First-principles data

ZrCp(NMe2)3 adsorbed on hydroxylated monoclinic HfO2(-111), with 2.3 terminal OH and 2.3 bridging OH per nm², non-dissociative adsorption, θ = 0.76 nm⁻² / r²SCAN+rVV10 / shortest bond from adsorbate N to surface Hf: 2.41 Å / shortest hydrogen bond (O-H···N, from the surface's H to the acceptor): 2.28 Å / largest change in Zr-N bond length on adsorption: 0.211 Å / largest change in C-N bond length on adsorption: 0.041 Å / largest change in Zr-C bond length on adsorption: -0.034 Å
interstitial O in amorphous InGaZnO4, at a site where it rests at charge 0 as a peroxide ion, with O bonded to In at 2.16 Å, In at 2.40 Å, and O bonded to Ga at 1.86 Å, In at 2.24 Å / DD-PBE0 (remark: a learned potential made the glass; not checked against measurements, and a related check on crystals missed; a single hole may be bound too weakly; one site in one model) / effective correlation energy U: -0.75 eV
amorphous oxide with a metal composition of In:Ga:Zn = 2:2:1, O atom (bonded to 2 In and 1 Ga at 1.82 to 2.11 Å), defect-free quenched configuration #6 / r2SCAN meta-GGA (remark: such values missed their lab check; a learned potential made the glass) / quadrupole coupling C_Q of ¹⁷O: 4.97 MHz / field-gradient asymmetry η: 0.49
V_Al on the Al-terminated D0_22 Al3Hf(112) surface, surface reconstructed within the as-cleaved cell, lowest-energy structure found / RPBE + transition-state theory with r²SCAN vibrations (remark: the same calculation in r2SCAN missed its lab check on pure metals' adatoms; its lowest form is Hf vacancy plus Hf on Al's site) / log10 of the defect's own diffusion coefficient in cm²/s at 300 °C (along [11-1]): -16.0 / log10 of the surface mass-transport diffusivity δD in cm³/s at 100 °C (along [11-1], stoichiometric crystal): -43.1 / log10 of the surface mass-transport diffusivity δD in cm³/s at 300 °C (along [11-1], stoichiometric crystal): -30.8 / log10 of the surface mass-transport diffusivity δD in cm³/s at 400 °C (along [11-1], stoichiometric crystal): -27.4
amorphous Al2O3 on amorphous InGaZn4O7, O atom (bonded to 2 Al at 1.84 to 1.94 Å and 2 Zn at 2.04 to 2.09 Å; 3.1 Å from the defect's centre; 0.1 Å into the amorphous Al2O3 from the interface) at C on O's site with added H (charge 0; spin moment 1 μB; 1.4 Å into the amorphous InGaZn4O7 from the interface) in a stack / r²SCAN ΔSCF on HSE06 geometries (remark: atoms' shifts narrowly missed their lab check; one small model of the interface; the mean of any spin-split line; includes a wider rearrangement of the stack; a lower structure may be missing; includes this model's interface dipole) / core-level O 1s binding-energy shift (relative to the mean line inside the amorphous InGaZn4O7 without the defect): 0.20 eV
HfSiO4 (I4_1/amd, #141), vacancy-vacancy pair (V_Si–V_O), charge -3, spin 1/2, about Cs symmetry, nucleus: O with 1 Si at 1.60 Å and 2 Hf at 2.11 to 2.25 Å, 5.74 Å from the atom with the most spin / HSE06 hybrid DFT / net p spin on the atom (in its PAW sphere): 0.004 electrons
RuAl (Pm-3m), free-standing 0.63 nm thick (110) film, 3 atomic layers, with 7.9 F atoms/nm² adsorbed in an ordered layer on the top face / PBEsol on rescaled r²SCAN geometries (remark: this method missed its lab check on elements' work functions) / work function (mean of the top and bottom faces): 4.98 eV
wurtzite AlN alloyed with Mg and Zr at 16.7% and 16.7% of the cation sites, respectively, (0001) film, equibiaxial strain +3%, one SQS realization, cell contents Al32Mg8Zr8N48 / r2SCAN meta-GGA (remark: not checked against measurements) / lattice constant a: 3.344 Å / lattice constant c: 4.877 Å
Si (Fd-3m, #227), under [100] uniaxial tensile stress / r2SCAN meta-GGA / distance between the Si-Si neighbours that the load stretches most (at 0% tensile strain): 2.356 Å / distance between the Si-Si neighbours that the load stretches most (at 1% tensile strain): 2.359 Å / distance between the Si-Si neighbours that the load stretches most (at 2.5% tensile strain): 2.365 Å / distance between the Si-Si neighbours that the load stretches most (at 5% tensile strain): 2.377 Å / distance between the Si-Si neighbours that the load stretches most (at 7.5% tensile strain): 2.390 Å / distance between the Si-Si neighbours that the load stretches most (at 10% tensile strain): 2.405 Å
single gas-phase pair of neutral Cu and Sr atoms, lowest-energy electronic solution found, vs. two non-interacting atoms / scalar-relativistic Hartree-Fock (remark: not checked against measurements) / interaction energy (0.25 Å apart): 11162.8 eV / interaction energy (0.3 Å apart): 7254.4 eV / interaction energy (0.35 Å apart): 4825.9 eV / interaction energy (0.4 Å apart): 3370.1 eV / interaction energy (0.45 Å apart): 2415.1 eV / interaction energy (0.5 Å apart): 1758.2 eV
cyclo[CH(Si)CHCHCHCH] adsorbed on Si-terminated HfSi(210) (axes b < c < a) / optB88-vdW//rev-vdW-DF2 (remark: the same calculation in rev-vdW-DF2 missed its lab check) / formation energy (against SiH4(g), CH4(g) and H2(g)): 5.31 eV
reaction MoO2Br2* + Si* → MoO2Br* + SiBr* on Si-terminated tetragonal MoSi2(112) precovered with 12.1 O per nm², slab cell with a surface area of 1.24 nm² / r²SCAN+rVV10//rev-vdW-DF2 (remark: this method puts whole depositions too far uphill; the surface itself rearranges; the layer rearranges into a higher form than its reference, and a lower one may exist; it may split as it lands; the layer has a lower arrangement that the search missed; may include a further rebuilding of the surface) / reaction energy (each species adsorbed separately): 0.66 eV
α-cristobalite SiO2(101) with 4.9 single silanols per nm², etch step (*O)2SiF2 + CF4(g) → (*O)SiF3 + *OCF3 (CF4 breaking the Si-O back bond; once the site has reacted with 1 HF), 1.63 nm² cell / rev-vdW-DF2//r²SCAN+rVV10 (remark: not checked against measurements) / adsorption energy before reaction (negative if bound): -0.18 eV / reaction energy (from the separated reactants to the product): 0.34 eV / reaction energy (from the separated reactants to the product, at the best site found): 0.12 eV
gas-phase reaction Ni(PMe3)2 → Ni(PMe3) + PMe3 / PBE0-D3(BJ) (remark: this method missed its lab check; a ground state's spin is unsure) / bond dissociation enthalpy at 298 K: 179.2 kJ/mol / reaction entropy at 298 K and 1 bar: 164 J/(mol K)
SiF4 adsorbate on Ir(211) / rev-vdW-DF2 / zero-point energy change on adsorption: 0.02 eV / net Bader charge on the adsorbate: -0.06 e / work function change on adsorption (one adsorbate per 1.09 nm²): -0.06 eV / highest harmonic wavenumber of the adsorbate: 983 cm-1
Sc substituting for Al at the coincidence interface of Al3Sc(111) with Si-terminated 3C-SiC(111), substituting on the most compressed Al site, one antisite atom per 1.16 nm², matched at 4:13 surface cells, rotated by 13.9°, SiC strained by 4.1% and 4.1% / r2SCAN meta-GGA (remark: not checked against measurements; an idealized interface, with no sites tried inside the SiC) / segregation energy from a substitutional site in bulk Al3Sc (negative if bound): -0.12 eV